DFT results

| crystal | symmetry | theory | result |
|---|---|---|---|
| MoWScO₆ | P3̄1c, No. 163 | r²SCAN+U | formation energy -2.60 eV per atom |
| IrCoSb₆ | C2/m, No. 12 | r2SCAN meta-GGA | mean Bader basin volume (Co) 13.9 Å³; mean Bader basin volume (Ir) 22.6 Å³; mean Bader basin volume (Sb) 26.2 Å³ |